Computed values

Formula  Symmetry  Case  Method  Remark  Result
ordered Si0.5Ge0.5  F-43m, no. 216  recoil event initiated on the silicon sublattice, bonded to 4 Ge, 144-atom cell at 0 K, kicked along [-1 1 0.2], 43° from pointing at a bonded neighbour, on a line that passes 0.5 Å from the Si atom 3.9 Å ahead, one trajectory after a recoil of 11.9 eV  RPBE on r²SCAN geometries  not checked against measurements  energy stored in the relaxed damage 5.64 eV
gas-phase reaction Al(CH3)ClF → Al(CH3)F + Cl  -  -  ωB97M-V//PBE0-D3(BJ)  not checked against measurements  reaction enthalpy at 298 K 507.3 kJ/mol